Calculated properties

EAM (force field) predicts that Mg2CoAl3 in P6_3/mmc has a bulk modulus of 87 GPa. PET-MAD-S 1.6 (machine-learned potential) predicts that TiSi2C3 in Pmm2 has a bulk modulus of 199 GPa. SevenNet-l3i5 (machine-learned potential) gives TiCu3Ga4 in P4/mmm a bulk modulus of 111 GPa. SevenNet-0 (machine-learned potential) predicts that Al2SSe2 in Cm has a bulk modulus of 27 GPa. rVV10 predicts that OsInOCl4 in C2/m has a bulk modulus of 40 GPa. r2SCAN gives Ag2SiSe3 in P2_1/c a bulk modulus of 36 GPa. PBEsol predicts that CaLaMg4 in Immm has a bulk modulus of 30 GPa. MACE-MPA-0 (machine-learned potential) predicts that Sc4GaB3O12 in P-1 has a bulk modulus of 64 GPa. PBEsol gives Sc2TaRu3Si3 in Amm2 a bulk modulus of 199 GPa. PBEsol gives Hf2Ta2C3N in Pmmm a bulk modulus of 291 GPa. PET-OMAD-S (machine-learned potential) gives CsRbMg2As2 in P4mm a bulk modulus of 22 GPa. HSE06 predicts that Sr2MgZn in P4/mmm has a bulk modulus of 21 GPa. PET-OMAD-S (machine-learned potential) gives Hg4Zn3Se2Te5 in R3m a bulk modulus of 46 GPa. SevenNet-l3i5 (machine-learned potential) gives Sc2TeS in R-3m a bulk modulus of 77 GPa. PBEsol gives Sr2GaO3H in I4mm a bulk modulus of 101 GPa. PBEsol gives ScCu3In2O6 in P-3m1 a bulk modulus of 139 GPa. HSE06 predicts that Hf5Co in P4/mmm has a bulk modulus of 120 GPa. PBEsol gives Ba2Sb2O2Te3 in C2/m a bulk modulus of 34 GPa. PBEsol gives K2ScSbS4 in P2/m a bulk modulus of 48 GPa. PET-MAD-S 1.6+D3(BJ) (machine-learned potential) predicts that NaGeP in P3m1 has a bulk modulus of 47 GPa. r2SCAN gives Hg2Cd2Se3Te in Pm a bulk modulus of 47 GPa. r2SCAN+rVV10 predicts that In2SnF4 in I4/mmm has a bulk modulus of 35 GPa. PBEsol gives ScPt5P in P4/mmm a bulk modulus of 234 GPa. PET-MAD-S 1.6 (machine-learned potential) gives Ga2BNP2 in Cm a bulk modulus of 129 GPa. PBEsol predicts that Be2ZnCdS4 in Pc has a bulk modulus of 82 GPa. PBEsol predicts that Ti2HfBi in P4/mmm has a bulk modulus of 113 GPa. PBEsol predicts that Ba2TiMn3As4O2 in Fmmm (remark: not the ground state) has a bulk modulus of 75 GPa. SevenNet-0 (machine-learned potential) predicts that YRu2Cu2C in P4/mmm has a bulk modulus of 157 GPa. r2SCAN predicts that Sc2O2Se in P-3m1 has a bulk modulus of 137 GPa. PET-OMAD-S (machine-learned potential) gives Ag2CuPS4 in I-4 a bulk modulus of 73 GPa. PBEsol predicts that CdHg2Se3 in Cmc2_1 has a bulk modulus of 51 GPa. MACE-MPA-0 (machine-learned potential) predicts that SrGeAs2O8 in C2/m has a bulk modulus of 62 GPa.